compound & symmetry & case & functional & result \\
\hline
trigonal Ni₇PtSn₈ & P3̄m1 & ε_[11̄00] = -0.75%, uniaxial & PBEsol & density of states within about 0.4 eV of the Fermi level 0.457 states/eV per atom; energy relative to the unstrained cell 0.322 meV/atom; uniaxial stress, positive in tension -0.826 GPa \\
trigonal Nb₂WSi₃C₆ & P3m1 & - & vdW-DF3-opt1 & density of states within about 0.4 eV of the Fermi level 0.391 states/eV per atom \\
trigonal Hf₂NbTe₆ & P3̄1c & - & rev-vdW-DF2 & density of states within about 0.4 eV of the Fermi level 0.546 states/eV per atom; energy relative to the P-31m order with 67% unlike pairs 0.722 meV/atom \\
trigonal Sr₂AgHgBi₂ & P3m1 & biaxial ε_∥ = -1.5%, (0001) plane & PBEsol & density of states within about 0.4 eV of the Fermi level 0.285 states/eV per atom; energy relative to the unstrained cell 3.444 meV/atom; mean in-plane stress, positive in tension -1.321 GPa \\
tetragonal Sr₂PtAuGa₁₂ & I4/mmm & biaxial ε_∥ = +3%, (100) plane & LDA & density of states within about 0.4 eV of the Fermi level 0.305 states/eV per atom \\
trigonal Fe₂Ni₃Ge & P3̄m1 & - & PBEsol & density of states within about 0.4 eV of the Fermi level 0.852 states/eV per atom; spin polarisation near the Fermi level -38.87 %; largest spin moment on one atom 2.661 μB \\
tetragonal Sc₂Hf₂Pd₉Pt₃ & I4/mmm & - & PBEsol & density of states within about 0.4 eV of the Fermi level 0.488 states/eV per atom \\
NbCo2 & P63/mmc & -1.5% uniaxial strain along [0001], other dimensions held & HISS & density of states within about 0.4 eV of the Fermi level 0.373 states/eV per atom; spin polarisation near the Fermi level 8.75 %; largest spin moment on one atom 2.093 μB \\